Calculated properties

r2SCAN with HSE06 band edges predicts that a Ca vacancy (V(Ca)) in Ca₅(BO₃)₃F (Cm) (on the 4b lattice site at 0.11, 0.38, 0.29) has a transition level above valence band (-1/-2) of 1.93 eV and a transition level below conduction band (-1/-2) of 4.11 eV.

DFT (r2SCAN) gives a neutral Li vacancy (V(Li)) in LiPr₂(CN₂)₂F₃ (C2/c) (under lithium-rich conditions) a unrelaxed formation energy of 4.69 eV and a change of net moment without 4f moments of 1 μB.

DFT (r2SCAN) predicts that a self-trapped electron in ZnAlPSe (R3m) (remark: no self-trapped carrier was found) has a trapping energy of 0.00 eV.

hybrid DFT (HSE06) gives the H interstitial (Hᵢ) in ordered Mg₀.₅Zn₀.₅S (Pmc2₁) a transition level above valence band (+1/-1) of 2.38 eV and a transition level below conduction band (+1/-1) of 1.50 eV.